Simulation summary

Within r²SCAN-D4 on a saddle from the learned potential OrbMol-v2, the gas-phase oxidative-addition pathway from RhH(PF<sub>3</sub>)<sub>3</sub> + H<sub>2</sub> to RhH<sub>3</sub>(PF<sub>3</sub>)<sub>3</sub> (remark: not checked against measurements; DFT didn't confirm this saddle) is found to have an electronic energy of the transition structure in step 1 of the 2-step singlet mechanism referenced to the isolated reactants of -10.3 kJ/mol. The ligand transfer F* + SOCl2 → Cl* + SOFCl, which hands Cl to a top Zr atom (originally bonded to 6 F) on β-ZrF<sub>4</sub> (-111) facet (1.80 nm² supercell) was studied in r²SCAN+rVV10 (remark: not checked against measurements; includes a rearrangement after desorption), where its E<sub>des</sub> of the gaseous product equals -0.26 eV. A surface Ti atom (bonded to 5 O, and to N of the adsorbate; 0.9 Å below the adsorbate-free surface's top heavy atom) beside reacted Hf(NMe2)4 (split into C6H18HfN3 (on O and Ti) and C2H6N (on Ti)) on clean rutile TiO<sub>2</sub>(110) (at a coverage of 0.87/nm²) was studied in r²SCAN ΔSCF on r²SCAN+rVV10 geometries (remark: its lab check passed, but had no case like this; other products may be lower; less sure for a transition metal in a compound), where its Ti 2p3/2 initial-state shift vs. the substrate line equals -0.43 eV. the aqueous cleavage of the Ga-N bond of Ga(OH)2(H2O)-NHGa(OH)2(H2O) (a cluster model of GaN) by HF with H3O⁺ (3 further explicit waters, etchant at 1 mol/L, its parts already together, a path on which the metal first binds the new group) was studied in ωB97M-V/SMD//B3LYP-D4 (remark: this method missed its lab check; rough, as its top isn't a saddle; the metal has fewer neighbors than in many solids, so may react far more easily than its film; the metal may hold too few waters; ωB97M-V's barriers on metals are below measured ones; forms with a further bridge, which can be much lower, were left out), where its largest free energy barrier at 25 °C measured from the reactants or any preceding minimum equals 68.2 kJ/mol and its log10 of the per-bond transition state theory rate in s⁻¹ at 25 °C with 1 M preformed etchant complex equals 0.8. Within PBEsol on HSE06 geometries, a Cd–Zn defect pair (Cd<sub>Ga</sub>–Zn<sub>Ga</sub>) in wurtzite GaN (-1 charge state, S = 1/2, symmetry close to C1) is found to have a net spin magnetization summed over all Cd sites of 0.04 electrons, a net spin magnetization summed over all Ga sites of 0.01 electrons, a net spin magnetization summed over all N sites of 0.91 electrons and a net spin magnetization summed over all Zn sites of 0.04 electrons. Within PBEsol on r²SCAN+rVV10 geometries, a free-standing HfO<sub>2</sub> slab (parent phase: tetragonal P42/nmc, orientation: (112), cation layers: 8) (indexed with a = 3.6 Å, b = 3.6 Å, c = 5.2 Å, coverage of 2 H<sub>2</sub>O per 36 Å² on each surface) (remark: not checked against measurements; it may have no barrier to the lower form; sensitive to the arrangement of H; only metastable) is found to have a vacuum-level difference ΔE<sub>vac</sub> between the two sides (absolute value) of 0.02 eV. Within r²SCAN on HSE06 geometries, a Na–Na defect pair (Na<sub>Mg</sub>–Na<sub>Mg</sub>) in MgO [No. 225] (charge -1, spin 1/2, about C2v symmetry, nucleus: O with 4 Mg at 2.05 to 2.19 Å and 2 Na at 2.30 Å, with the most spin) (remark: HSE06, which gave the structure, may spread the hole too far) is found to have an e²qQ/h for ¹⁷O of -8.83 MHz and a Voronoi spin population of the atom of 0.486 electrons. Within r²SCAN+rVV10 on r²SCAN geometries, an Ta atom inserted into amorphous In<sub>2</sub>O<sub>3</sub> (q = +5 e, Fermi level in mid-gap, arithmetic mean over the global-minimum sites of the cells) (remark: not checked against measurements; a learned potential made the glass) is found to have a solution energy with respect to elemental bulk Ta of -9.58 eV and an E<sub>sol</sub> (ref. free Ta atom) of -17.88 eV. Within RPBE on r²SCAN geometries, vacancy-mediated migration of Rh in HfN [No. 225] (substitutional on the Hf site, paired with V_Hf) (remark: not checked against measurements; activation energies built on it missed their lab check) is found to have a migration barrier in all three dimensions of 2.55 eV and a peak energy of the highest impurity–vacancy exchange step, measured from the most strongly bound impurity–vacancy pair of 0.79 eV. Within HSE06-D3(BJ)//r²SCAN+rVV10, the reaction Bi(CH3)3(g) → Bi(CH3)2* + CH3* (dissociative adsorption; Bi(CH3)2 goes to the P atom and CH3 to the Ga atom) at two bonded surface atoms (bare Ga and bare P) on clean GaP(110) (1.25 nm² cell) (remark: not checked against measurements) is found to have an adsorption energy E<sub>ads</sub> of the reactant (negative = exothermic) of -1.23 eV and a reaction energy relative to the separated reactants of -1.97 eV. Within DFT (r2SCAN), an Al–F defect pair (Al<sub>Sc</sub>–F<sub>O</sub>) in cubic Sc<sub>2</sub>O<sub>3</sub> [No. 206] (charge -1, on the Sc site with 6 O at 2.12 Å, atom: F with 1 Al at 1.94 Å, 3 Sc at 2.19 to 2.32 Å and 1 O at 2.49 Å, part of the defect) is found to have a ground-state Bader charge of F of -0.89 e. The reaction O-Si(SiCl3)Cl(OH)* + H2O → O-Si(SiCl3)(OH)2* + HCl (co-reactant's ligand exchange; following O-H* + Si2Cl6 → O-Si(SiCl3)Cl2* + HCl and then O-Si(SiCl3)Cl2* + H2O → O-Si(SiCl3)Cl(OH)* + HCl; the grafted Si is bonded to one O of the surface; SiCl3 = trichlorosilyl) on (101)-oriented alpha-cristobalite SiO<sub>2</sub> with a silanol number of 4.9 OH/nm2 (all single silanols) (cell area 1.63 nm²) was studied in r²SCAN+rVV10 (remark: so low a frequency is only rough), where its lower bound on the imaginary frequency of the transition state equals 98 cm^-1.